Computed values

Mn3TiN3 (P2/m) by r2SCAN meta-GGA -> E_form -0.9 eV atom⁻¹
SrCaRu4As4 (Cmmm) by r2SCAN meta-GGA -> cell volume per atom 19 Å3/atom
Mo6In5Fe4NaO32 (P1, no. 1) by r2SCAN+U -> spin-spiral energy gain over the lowest collinear state 2.5 meV per magnetic atom, spin rotation per unit length along the spiral propagation direction 201 ° per nm, real-space periodicity of the spiral magnetic order 18 Å, spin-spiral turn angle between the closest neighbors that turn, measured from collinear alignment 81 degrees
TaNb3Be4B4 (P-6m2), plane: (0 0 1), along: 1 0 0 by r2SCAN meta-GGA -> ideal strength τ_max for (001)[100] shear 48.7 GPa, γ at τ_max 30 %
Fe5GeSi4 (R-3m, no. 166) by r2SCAN meta-GGA -> B0 255 GPa
ZrTi2Fe2Rh3Sn3 (P3m1) by r2SCAN meta-GGA -> E_form -0.6 eV atom⁻¹
Mo16Ti4AlSe12S20 (P-43m, no. 215) by r2SCAN meta-GGA -> cell volume per atom 20 Å3/atom
BaGe2O4 (P21/c) by r2SCAN meta-GGA -> cell volume per atom 18 Å3/atom